Calculated properties

otherwise hydrogen-covered silicon (001)-(2×1) surface, reaction NH3(g) → NH2* + H* (dissociative adsorption) at neighbouring atoms of two dimers in one row (bare Si and bare Si), lateral cell area of 2.36 nm²
functional: transition-state theory on ωB97M-V//r2SCAN+rVV10
remark: r2SCAN+rVV10 missed its lab check on barriers
log10 of the rate constant of crossing the barrier in s⁻¹ (from the adsorbed state, 400 °C): 9.1
log10 of the rate constant of crossing the barrier in s⁻¹ (from the adsorbed state, 600 °C): 9.9
log10 of the rate constant of crossing the barrier in s⁻¹ (from the adsorbed state, 800 °C): 10.4
log10 of the rate constant of crossing the barrier in s⁻¹ (from the adsorbed state, 1000 °C): 10.8

silanol-terminated SiO2(101) in the α-cristobalite structure, αOH = 4.9 OH/nm² (single silanols only), reaction O-AlMe2* → O-Al(CH2)* + CH4 (hydrogen transfer between ligands; following O-H* + AlMe3 → O-AlMe2* + CH4; the grafted Al is bonded to one O and one OH of the surface), lateral cell area of 1.63 nm²
functional: transition-state theory on ωB97M-V//r2SCAN+rVV10 with a CCSD(T) cluster correction
remark: not checked against measurements; a lower path may exist
log10 of the rate constant of crossing the barrier in s⁻¹ (100 °C): -32.1
log10 of the rate constant of crossing the barrier in s⁻¹ (200 °C): -22.6
log10 of the rate constant of crossing the barrier in s⁻¹ (300 °C): -16.3
log10 of the rate constant of crossing the barrier in s⁻¹ (400 °C): -11.9